DFT results

According to SCAN, a two-dimensional crystal of ZrSSe (P3m1) (1 layer) (remark: doubtful) has a conduction band minimum below the vacuum level of 5.21 eV.